## rhombohedral Sr3Lu4O9 (space group R32)
derived from HSE06, and from the Bethe-Salpeter equation (on r2SCAN's bands, from G0W0's gap), with any spin-orbit correction results
lowest bright exciton energy (incl. any SOC shift): 4.74 eV

## orthorhombic TiGeSi (space group Cmcm)
r2SCAN, for the best-conducting or the mean polarisation results
remark: above a zero of ε1 at 0.67 eV that is too damped to count
lowest plasmon energy (best-conducting or mean polarization): 18.75 eV

## monoclinic OsSbSe (100) (space group P21/c)
r2SCAN+rVV10 results
surface energy per unit area: 1.57 J/m²

## YCo3Ga2 (space group P6/mmm)
r2SCAN+DMFT at 600 K with a fixed double counting results
remark: with mostly assumed scattering
κel (DMFT, PM phase, T = 600 K): 21.8 W/(m·K)

## cubic NiZn4 (space group P213), spin-orbit: if heavy
phonons alone in r2SCAN, at 300 K results
resistivity due to electron-phonon scattering at room temperature: 14.32 μΩ cm
r2SCAN electron mean free path at room temperature, including any spin-orbit correction: 13.0 nm

## trigonal InAlS2 (10-12) (space group P3m1)
r2SCAN+rVV10 results
remark: may be polar
surface energy per unit area: 0.34 J/m²

## hexagonal La3ZnCrS7 (11-21) (space group P63)
r2SCAN meta-GGA results
surface energy per unit area: 0.68 J/m²

## AlB2-type MgB2
r2SCAN meta-GGA results
K0: 153 GPa
lab value: bulk modulus 147.2 GPa